{"compound": "Nb4SiC2P", "space_group": "#187", "method": "PET-OMat-S (machine-learned potential)", "lowest ω_opt(Γ) (< 0 if imaginary) [cm-1]": 106.1}
{"compound": "antiperovskite Co3CuN", "method": "DFT-LDA", "remark": "doubtful", "lowest ω_opt(Γ) (< 0 if imaginary) [cm-1]": 146.4}
{"compound": "PbTiH4", "space_group": "R-3m", "method": "HSE06 hybrid DFT", "lowest ω_opt(Γ) (< 0 if imaginary) [cm-1]": -459.4}
{"compound": "C8H4N2Se2", "space_group": "#14", "system": "at 1.5 gigapascals", "method": "r²SCAN+D3(BJ)", "lowest ω_opt(Γ) (< 0 if imaginary) [cm-1]": 38.85}
{"compound": "HfNb2Cr2N5", "space_group": "Imm2", "method": "MACE-MPA-0 (machine-learned potential)", "lowest ω_opt(Γ) (< 0 if imaginary) [cm-1]": -73.06}
{"compound": "Hg3ZnSe2Te2", "space_group": "#25", "method": "PET-OMAD-S (machine-learned potential)", "lowest ω_opt(Γ) (< 0 if imaginary) [cm-1]": 15.65}
{"compound": "CoIr2Zn", "space_group": "#99", "method": "DFT (PBEsol)", "lowest ω_opt(Γ) (< 0 if imaginary) [cm-1]": 127.2}
{"compound": "Mn4CoIr7", "space_group": "#5", "method": "MACE-MPA-0 (machine-learned potential)", "remark": "not the ground state", "lowest ω_opt(Γ) (< 0 if imaginary) [cm-1]": 85.25}
{"compound": "TiNi6Zn", "space_group": "#187", "method": "SevenNet-l3i5 (machine-learned potential)", "lowest ω_opt(Γ) (< 0 if imaginary) [cm-1]": 122.1}
{"compound": "Pt3Cu2", "space_group": "#166", "method": "DFT (PBEsol)", "lowest ω_opt(Γ) (< 0 if imaginary) [cm-1]": 46.88}
{"compound": "Co3Ag2Cu2", "space_group": "Cm", "method": "EAM (force field)", "lowest ω_opt(Γ) (< 0 if imaginary) [cm-1]": 80.77}
{"compound": "Co2PdFe4", "space_group": "#107", "method": "MACE-MPA-0 (machine-learned potential)", "lowest ω_opt(Γ) (< 0 if imaginary) [cm-1]": 98.93}
{"compound": "ZnSiO3 (zinc metasilicate)", "space_group": "#62", "method": "SevenNet-l3i5+D3(BJ) (machine-learned potential)", "lowest ω_opt(Γ) (< 0 if imaginary) [cm-1]": 125.6}
{"compound": "Ag8Cu", "space_group": "#12", "method": "EAM (force field)", "lowest ω_opt(Γ) (< 0 if imaginary) [cm-1]": 48.69}
{"compound": "CsCoS2", "space_group": "R3m", "method": "DFT (PBEsol)", "lowest ω_opt(Γ) (< 0 if imaginary) [cm-1]": 77.11}
{"compound": "C6H8Cl2N2Ni", "space_group": "P2/c", "system": "at 4.5 GPa", "method": "rVV10", "lowest ω_opt(Γ) (< 0 if imaginary) [cm-1]": -27.55}
{"compound": "Mg3ZnSTe3", "space_group": "#160", "method": "DFT (PBEsol)", "lowest ω_opt(Γ) (< 0 if imaginary) [cm-1]": 54.19}
{"compound": "Al3N2As", "space_group": "#119", "system": "+1.5% (001) biaxial strain, out-of-plane dimension fixed", "method": "PET-OMAD-S (machine-learned potential)", "lowest ω_opt(Γ) (< 0 if imaginary) [cm-1]": 143.8}
{"compound": "Mn5S6", "space_group": "#163", "method": "SevenNet-l3i5 (machine-learned potential)", "remark": "not the ground state", "lowest ω_opt(Γ) (< 0 if imaginary) [cm-1]": 69.06}
{"compound": "Co3Pt8", "space_group": "#12", "method": "EAM (force field)", "lowest ω_opt(Γ) (< 0 if imaginary) [cm-1]": 59.09}
{"compound": "Ta3TiCr2Pt2", "space_group": "#107", "method": "DFT (PBEsol)", "lowest ω_opt(Γ) (< 0 if imaginary) [cm-1]": 57.86}
{"compound": "ZrCoGe2", "space_group": "#129", "method": "DFT (PBEsol)", "lowest ω_opt(Γ) (< 0 if imaginary) [cm-1]": 100.0}
{"compound": "Zr2FeCoNi2GaAl", "space_group": "#25", "method": "SevenNet-0 (machine-learned potential)", "lowest ω_opt(Γ) (< 0 if imaginary) [cm-1]": 24.67}
{"compound": "FeRh2Ge", "space_group": "#225", "method": "SevenNet-0 (machine-learned potential)", "lowest ω_opt(Γ) (< 0 if imaginary) [cm-1]": 49.00}
{"compound": "CrFe2ZnN", "space_group": "P4/mmm", "method": "DFT (PBEsol)", "lowest ω_opt(Γ) (< 0 if imaginary) [cm-1]": 152.6}
{"compound": "HfZrAg", "space_group": "#107", "method": "r2SCAN meta-GGA", "lowest ω_opt(Γ) (< 0 if imaginary) [cm-1]": 109.5}
{"compound": "KSrP", "space_group": "#129", "method": "DFT-LDA", "lowest ω_opt(Γ) (< 0 if imaginary) [cm-1]": 17.43}
{"compound": "C4H21NO6", "space_group": "#11", "system": "at 2 gigapascals", "method": "CHGNet 0.3.0+D3(BJ) (machine-learned potential)", "lowest ω_opt(Γ) (< 0 if imaginary) [cm-1]": 64.97}
{"compound": "Pt5Cu", "space_group": "#189", "method": "SevenNet-l3i5 (machine-learned potential)", "lowest ω_opt(Γ) (< 0 if imaginary) [cm-1]": 52.18}
{"compound": "LaCu4Sn2", "space_group": "#140", "method": "PET-OMat-S (machine-learned potential)", "lowest ω_opt(Γ) (< 0 if imaginary) [cm-1]": 62.47}
{"compound": "CuAg5", "space_group": "Cmmm", "method": "EAM (force field)", "lowest ω_opt(Γ) (< 0 if imaginary) [cm-1]": 96.86}
{"compound": "Na2InAlSe4", "space_group": "#82", "method": "DFT (PBEsol)", "lowest ω_opt(Γ) (< 0 if imaginary) [cm-1]": 50.21, "mean electronic dielectric constant ε∞": 5.203, "n∞ (orientational average)": 2.281}